First-principles data

Within DFT-PBE, LiSbF6 [P4_2/m] is found to have a net magnetic moment μ of 0.0 μ_B/atom.

LaSc2AcO6 [Pmc2_1] was studied in DFT-PBE, where its net magnetic moment μ equals 0.0 μ_B/atom.

Within DFT-r2SCAN, MgZnO2 [P3m1] is found to have a net magnetic moment μ of 0.0 μ_B/atom.

ZnGa2SiP4 [I-42m] was studied in r2SCAN+rVV10, where its net magnetic moment μ equals 0.0 μ_B/atom.